Computed values

| Compound | Method | Result |
|---|---|---|
| Si, doped with 10^18 cm⁻³ B, grown at 650 °C | HSE (25% exact exchange in Si, 33% in Ge) defect energies with mass action | log10 of the holes per cm³ 17.95; log10 of the solubility per cm³ 18.14; supersaturation -0.0431 eV |
| crystal of WSe2 with antimony doping of 10^18.5 per cm³, thermally annealed at 475 °C following 800 °C growth at anion share 1 under hydrogen at 10^−1.5 bar | VASP (PBEsol) | log10 of the holes per cm³ 18.19; acceptor level 0.0789 eV; log10 of the solubility per cm³ 10.70; supersaturation 1.68 eV |